r2SCAN+rVV10 gives the band of the antisymmetric Mo-Cl stretch of Cl bonded to Mo (mixed with the skeletal bend at Mo bonded to four Cl and N; one mode per cell) at the reacting site before the step N-MoCl4* + NH3 → N-MoCl3(NH2)* + HCl (earlier: MoCl5 binds at N-H and loses Cl as HCl; one surface proton had also moved) on (0001) face of beta-Si3N4 carrying 6.0 NH2 sites and 6.0 NH sites per nm² (supercell cross-section 1.5 nm²) (remark: not checked against measurements; less sure, as it couples to atoms that were held) an infrared band strength per cell for out-of-plane polarisation of 0.9 km/mol.

r2SCAN on HSE06 geometries gives a substitutional Cr impurity at the Si site (Cr_Si) in sinoite (Si2N2O) (charge -2, spin 2, about C1 symmetry, nucleus: Si with 1 O at 1.58 Å and 3 N at 1.74 to 1.75 Å, 2.98 Å from the atom with the most spin) a Voronoi spin population of the atom of 0.017 electrons.